DFT results

According to HSE06, Hg2Cd2S3Se (Pm, no. 6) (ε_biax = -2.25% in the (010) plane) has a volume of 26.0 Å^3/atom. At the HSE06 level, Al3SiCP2N (Cm, no. 8) shows a formation energy of -0.42 eV atom⁻¹. At the HSE06+D3 level, He (Im-3m, no. 229) (under 1.5 GPa) shows a calculated Eg^dir of 21.76 eV. At the LDA level, Tl2AsBi (I-42d) shows a calculated band gap of 0.00 eV. At the PBEsol level, ULi2Te3 (C2/m, no. 12) shows a mass per unit volume of 6.587 g/cm3, an average nearest-neighbour interatomic distance of 2.963 angstrom, a cell parameter a of 7.350 angstrom, a b-axis lattice constant of 12.73 angstrom, a c-axis length of 7.265 angstrom and a β (conventional cell) of 109.7 deg. At the DD-RSH-CAM+SOC level, CH6N3O4Re (P-1) shows a lowest photon energy hν with α ≥ 10 μm⁻¹ of 7.402 eV, an optical reflectivity at a wavelength of 589 nm of 6.695 %, a 589 nm refractive index of 1.698, an extinction coefficient k at 589 nm of 0.000, a 193 nm refractive index of 1.986 and an extinction coefficient k at 193 nm of 0.000. According to PBEsol0+SOC, WTiCs2N4 (I-4, no. 82) has a volume of 19.5 Å^3/atom. According to r2SCAN+rVV10, RuCu3Al3 (R3m) (remark: doubtful: it includes the strain energy of another functional's geometry) has a formation energy of -0.14 eV atom⁻¹.